First-principles data

Im-3m Nb(110) on R-3 ZnPtF6(01-12) | r2SCAN+rVV10 (remark: this method failed a lab check: work of separation) | interface separation energy: 5.17 J m-2
hexagonal Zn(10-10)/ferroelectric orthorhombic HfO2(110) junction | r2SCAN+rVV10 (remark: this method failed a lab check: work of separation) | interface separation energy: 1.17 J m-2
monoclinic SrBi2O4(100)/monoclinic Cu2SnS3(010) junction | r2SCAN+rVV10 | interface separation energy: 0.491 J m-2 | shortest interfacial contact distance: 2.02 Å | interfacial dipole: -1.36 eV
Fm-3m PbTe(100) on P63/mmc MoS2(0001) | r2SCAN+rVV10 | interface separation energy: 0.358 J m-2 | shortest interfacial contact distance: 3.51 Å | interfacial dipole: -0.194 eV